Calculated properties

With r2SCAN+rVV10, we obtain for monoclinic Cu₂MgSiSe₃S [#8] a shear modulus of elasticity of 27 GPa and a tensile modulus of 72 GPa.
With r2SCAN meta-GGA, we obtain for tetragonal Ti₂Sn [#140] a shear modulus of elasticity of 57 GPa and a tensile modulus of 143 GPa.
With r2SCAN meta-GGA, we obtain for monoclinic Au₈Sc₇NbS₁₆ [#12] a shear modulus of elasticity of 14 GPa and a tensile modulus of 40 GPa.
With r2SCAN+rVV10, we obtain for Gd2Hf2O7 [Fd-3m] a shear modulus of elasticity of 103 GPa and a tensile modulus of 260 GPa.